{"compound": "columbite-type ZnV2O6", "method": "DFT (r2SCAN)", "⟨V_Bader⟩(Zn) [Å³]": 8.5, "⟨V_Bader⟩(V) [Å³]": 6.4, "⟨V_Bader⟩(O) [Å³]": 11.5}